Q: What does r2SCAN-D4//ωB97X-D3(BJ) give for the gas-phase dissociative ionization e⁻ + ReO3Cl → ReO2Cl⁺ + O + 2 e⁻ (remark: not checked against measurements)?
A: The thermodynamic threshold energy at 0 K is 15.94 eV.

Q: What does ωB97M-V//ωB97X-D3(BJ) give for the gas-phase electron–Ta(O)H collision process yielding the TaH⁺ fragment ion, a neutral O atom and 2 free electrons (remark: not checked against measurements; a ground state's spin is unsure)?
A: The thermodynamic threshold energy at 0 K is 15.13 eV.

Task: estimate the PBE0-D3(BJ)//ωB97X-D3(BJ) result for the gas-phase dissociative ionization e⁻ + YH(vinyl)2 → YH(vinyl)⁺ + C2H3 + 2 e⁻ (remark: not checked against measurements).
Answer: thermodynamic threshold energy at 0 K 9.09 eV

Q: What does PBE0-D3(BJ)//ωB97X-D3(BJ) give for the gas-phase dissociative ionization e⁻ + Si(iPr)4 → Si(iPr)3⁺ + iPr + 2 e⁻ (remark: not checked against measurements)?
A: The thermodynamic threshold energy at 0 K is 9.14 eV.